Calculations on MoCl<sub>4</sub>(g) + 2 H<sub>2</sub>(g) → Mo(s) + 4 HCl(g) with CCSD(T) with measured sublimation enthalpies yield a ΔH<sub>rxn</sub>(298 K) of -0.63 eV.

Calculations on the reaction Ru(C2H5)Cp(CO)2(g) + 7 HCOOH(g) → Ru(s) + 16 CO(g) + 12 H2(g) with ωB97M(2) with measured sublimation enthalpies (remark: the same calculation in ωB97M-V missed its lab check) yield a ΔH<sub>rxn</sub>(298 K) of 11.99 eV.